CCHCHC(CH)CHC + O → CCHCHC(C)CHC + OH reaction with all species adsorbed on Ru(0001) by r2SCAN+rVV10//rev-vdW-DF2 (remark: not checked against measurements) → reaction energy at infinite separation of the adsorbed species 0.54 eV